First-principles data

## gaseous InBr3(OH2)
PBE0-D3(BJ) results
shortest In-Br distance, centre to ligand: 2.446 angstrom
longest indium-bromine distance from centre to ligand: 2.469 angstrom
coordination bond length In-O, central atom to ligand: 2.314 angstrom
IAO atomic charge at the In center: 0.82 e
Bader charge of the central In atom: 1.51 e

## gaseous InBr3(OMe2)⁻, doublet, in loosely held pieces, anion of: tribromo(dimethyl ether)indium
ωB97X-D3(BJ) results
shortest indium–bromine distance: 2.561 angstrom
internuclear separation R(In–O): 4.922 angstrom

## gaseous InBr3(NCMe)⁻, doublet, in loosely held pieces, anion of: (acetonitrile)tribromoindium
ωB97X-D3(BJ) results
shortest indium–bromine distance: 2.566 angstrom
internuclear separation R(In–N): 6.647 angstrom